Simulation summary

Calculations on Ga$_3$BN$_2$P$_2$ [No. 156] with LDA yield a density of states within about 0.4 eV of the Fermi energy of 0.059 states/eV per atom.
Calculations on La3O8 [P-31m] with PBEsol+U yield a density of states within about 0.4 eV of the Fermi energy of 1.638 states/eV per atom.
With HSEsol, we obtain for indium on the gallium site in Ti$_3$MoGa$_2$ [No. 123] (1 in 8) a density of states within about 0.4 eV of the Fermi energy of 0.417 states/eV per atom.
Calculations on Ti$_5$In$_3$ [No. 65] with r2SCAN yield a density of states within about 0.4 eV of the Fermi energy of 1.127 states/eV per atom.
Calculations on bismuth on the tellurium site in CuGa$_2$Te$_4$ [No. 111] (1 in 16) with HSE06 yield a density of states within about 0.4 eV of the Fermi energy of 0.324 states/eV per atom.
With r²SCAN-L, we obtain for a neutral ruthenium vacancy (next to 6 Hf and 2 Nb) in Hf$_5$NbRu$_6$ [No. 71] (24-atom cell) a density of states within about 0.4 eV of the Fermi energy of 0.351 states/eV per atom.
With TM, we obtain for tungsten on the niobium site (site 2 of 2) in Ti$_5$Nb$_3$CN$_7$ [No. 8] (1 in 6) a density of states within about 0.4 eV of the Fermi energy of 0.399 states/eV per atom.
Calculations on Sc substituting for Zr (site 2 of 2) in ZrMoN2 [R-3] (1 in 12) with HSE12s yield a density of states within about 0.4 eV of the Fermi energy of 0.239 states/eV per atom.
With PBEsol, we obtain for a substitutional lithium dopant in hcp ruthenium [No. 194] (1 in 36) a density of states within about 0.4 eV of the Fermi energy of 0.818 states/eV per atom.
With PBEsol, we obtain for chlorine on the selenium site (next to 1 Mn, 1 Nb and 2 V) in NbVMnSe$_4$ [No. 1] (1 in 16) a density of states within about 0.4 eV of the Fermi energy of 0.525 states/eV per atom, a spin polarization around the Fermi energy of -0.41 %, a total spin moment m$_s$ of the cell of 0.263 Bohr magnetons and a largest local magnetic moment (spin contribution) of 3.709 Bohr magnetons.
With v2-sregTM, we obtain for nickel on the iron site (site 2 of 2) in Fe$_2$CoPt$_3$ [No. 123] (25% Ni) a density of states within about 0.4 eV of the Fermi energy of 0.887 states/eV per atom, a spin polarization around the Fermi energy of -48.17 %, a total spin moment m$_s$ of the cell of 15.49 Bohr magnetons and a largest local magnetic moment (spin contribution) of 3.005 Bohr magnetons.
Calculations on AgGaAl$_5$ [No. 123] with LAK yield a density of states within about 0.4 eV of the Fermi energy of 0.353 states/eV per atom.
Calculations on manganese on the copper site in Ag$_5$Cu [No. 164] (1 in 4) with rev-vdW-DF2 yield a density of states within about 0.4 eV of the Fermi energy of 0.337 states/eV per atom, a spin polarization around the Fermi energy of -23.41 %, a total spin moment m$_s$ of the cell of 4.349 Bohr magnetons and a largest local magnetic moment (spin contribution) of 3.994 Bohr magnetons.
Calculations on phosphorus on the carbon site (next to 3 Ge and 1 Si) in Ge$_3$SiC [No. 8] (1 in 6) with GFN1-xTB (tight binding) yield a density of states within about 0.4 eV of the Fermi energy of 0.129 states/eV per atom.
With r2SCAN, we obtain for arsenic on the sulfur site (site 2 of 5) in NbW$_2$S$_5$Te [No. 8] (20% As) a density of states within about 0.4 eV of the Fermi energy of 0.483 states/eV per atom.
Calculations on MoB [Pnma] with HSE06 yield a density of states within about 0.4 eV of the Fermi energy of 0.386 states/eV per atom, a shear modulus (VRH average) of 149.8 GPa, a VRH Young's modulus of 391.6 GPa, an isotropic Poisson ratio (VRH) of 0.307, a longitudinal wave speed c$_L$ in a polycrystal of 7.863 km/s and a transverse wave speed c$_T$ in a polycrystalline solid of 4.149 km/s. As measured, MoB (α, I41/amd) has a Young's modulus of 345 GPa (298 K).
Calculations on Eu$_2$IrPt$_3$ [No. 166] with r2SCAN yield a density of states within about 0.4 eV of the Fermi energy of 2.467 states/eV per atom, a spin polarization around the Fermi energy of 82.88 %, a largest local magnetic moment (spin contribution) of 6.475 Bohr magnetons and an energy of mixing ΔE$_{mix}$ (reference states: EuPt$_2$ and EuIr$_2$, both in space group Fd$\bar{3}$m) of 10.47 meV/atom.
With r²SCAN+D3(BJ), we obtain for indium on the tin site in TiSnSe$_4$ [No. 2] (1 in 4) a density of states within about 0.4 eV of the Fermi energy of 0.359 states/eV per atom.
With HSE12, we obtain for a neutral tungsten vacancy (site 2 of 2) in Ta$_4$W$_3$Mo [No. 47] (32-atom cell) (remark: doubtful: the average over energy may be far from the value at the Fermi level itself, and can even change the other way) a density of states within about 0.4 eV of the Fermi energy of 0.670 states/eV per atom.
With r2SCAN, we obtain for NiCu$_2$Al [No. 123] a density of states within about 0.4 eV of the Fermi energy of 0.408 states/eV per atom.
Calculations on MgYSn$_2$ [No. 123] with r²SCAN+SOC yield a density of states within about 0.4 eV of the Fermi energy of 0.465 states/eV per atom.
Calculations on iridium on the hafnium site in 1T-hafnium ditelluride [No. 164] (1 in 9) with rVV10 yield a density of states within about 0.4 eV of the Fermi energy of 0.277 states/eV per atom.
With OFR2, we obtain for Sc substituting for Nb (site 3 of 3) in Nb5Si3 [I4/mcm] (5% Sc) a density of states within about 0.4 eV of the Fermi energy of 0.383 states/eV per atom.
With HSE06, we obtain for a neutral Rh-on-Pt antisite in Fe4RhPt [F-43m] (24-atom cell) a density of states within about 0.4 eV of the Fermi energy of 0.459 states/eV per atom, a spin polarization around the Fermi energy of -56.19 %, a total spin moment m$_s$ of the cell of 51.8 Bohr magnetons and a largest local magnetic moment (spin contribution) of 3.156 Bohr magnetons.